Computed values

[PET-OMAD-S (machine-learned potential)] TlInSeTe (Ima2), (010)-plane biaxial strain: -1%: volume = 29.2 Å³ per atom
[PBEsol] CdZn4S3Se2 (R3m): volume = 21.6 Å³ per atom
[PBEsol] B2Te5 (I4/m): volume = 25.4 Å³ per atom
[PBE] W2MoN3 (Amm2), (010)-plane biaxial strain: +1.5%: volume = 10.5 Å³ per atom